DFT results

r²SCAN+rVV10 gives CaHCl3 (P21/c) a formation energy of -1.90 eV/atom.

r2SCAN meta-GGA predicts that Li4YNp3Se8 (R-3m) has a formation energy of -1.80 eV/atom.

r2SCAN meta-GGA predicts that Ba2Mg12Al5 (R-3m) has a width of hyperbolic range of 0.00 eV and a mean interband ε2 from 800 to 2500 nm of 69.

r2SCAN meta-GGA predicts that Ac1 Br1 O4 W1 (C2/m) has an electrons per atom (filled shells, Ac 6d) of 1.0, a band centre from the valence band top (filled shells, Ac 6d) of -3.43 eV, an electrons per atom (filled shells, Ac 5f) of 0.4, a band centre from the valence band top (filled shells, Ac 5f) of -2.78 eV, an electrons per atom (filled shells, W 5d) of 3.1 and a band centre from the valence band top (filled shells, W 5d) of -4.96 eV.

r²SCAN+rVV10 gives C$_{16}$H$_{14}$MnN$_{3}$O$_{4}$ (P$\bar{1}$) a volume of 9.8 Å³/atom.

r2SCAN meta-GGA gives Fe3 Mn1 (P6$_{3}$/mmc) a mean Bader basin volume (Mn) of 11.5 Å³ and a mean Bader basin volume (Fe) of 12.3 Å³.

r²SCAN+rVV10 gives Br1 N3 Rb2 (P4/mbm) a field gradient Vzz (Rb) of 0.36 ×10²¹ V/m², a field gradient's asymmetry (Rb) of 0.00, a quadrupole coupling size (Rb) of 1.16 MHz, a highest NQR line (Rb) of 0.579 MHz, a field gradient Vzz (Br) of 0.28 ×10²¹ V/m² and a field gradient's asymmetry (Br) of 0.95.

r2SCAN meta-GGA gives Ca3 Cu2 In3 (C2/m) (remark: metallic, and in good metals electrons carry most of the heat) a bulk over shear modulus of 2.09, a longitudinal sound speed of 3.74 km/s, a transverse sound speed of 2.02 km/s, a mean sound speed of 2.26 km/s, a Debye temperature of 231 K and a minimum lattice thermal conductivity of 0.51 W/(m K).

r2SCAN meta-GGA predicts that Mg8 Pd2 Sn3 (Cmmm) has an absorption of a small sphere in water (400 to 700 nm) of 14 μm²/μm³ and an absorption of a small sphere in water (700 to 1350 nm) of 3.1 μm²/μm³.

r²SCAN shifted to the HSE06 gap predicts that K5TcO4F2 (Amm2) has a refractive index at 589 nm (along a) of 1.65, a refractive index at 589 nm (along b) of 1.65 and a refractive index at 589 nm (along c) of 1.69.

r²SCAN+rVV10 gives HoPaSe4 (C2/m) (remark: 4f levels left out) a calculated least direct gap of 1.17 eV, a calculated band gap with spin-orbit coupling of 0.93 eV and a calculated least direct gap with spin-orbit coupling of 0.98 eV.

r2SCAN meta-GGA predicts that YNb2Ni9 (R-3m) has a nearest neighbours (Ni–Ni) of 2.35 Å, a nearest neighbours (Nb–Ni) of 2.73 Å and a nearest neighbours (Y–Ni) of 2.76 Å.